First-principles data

fluorite-type NiSi2, -2.4% biaxial strain in the (110) plane by DFT (LDA) -> average DOS within approximately ±0.2 eV of the Fermi level 0.289 states/eV per atom, avg. Fermi velocity vF 6.373 10⁵ m/s, strain energy 12.72 meV atom⁻¹